DFT results

MoSeTe (P-6m2) (+3.6% biaxial strain in the (0001) plane) was studied in rev-vdW-DF2, where its lowest optical phonon frequency at Γ (imaginary shown as negative) equals 23.64 1/cm.

Within rigid-ion Morse (force field), SnMnCaO4 (Imma) is found to have a lowest optical phonon frequency at Γ (imaginary shown as negative) of 103.0 1/cm.

HfTa4C5 (R-3m) was studied in PET-OMAD-S (machine-learned potential), where its lowest optical phonon frequency at Γ (imaginary shown as negative) equals 77.90 1/cm.

Within MACE-MPA-0 (machine-learned potential), Al2CuNi (P4/mmm) (+3.6% biaxial strain in the (001) plane, other dimensions held) is found to have a lowest optical phonon frequency at Γ (imaginary shown as negative) of 104.5 1/cm.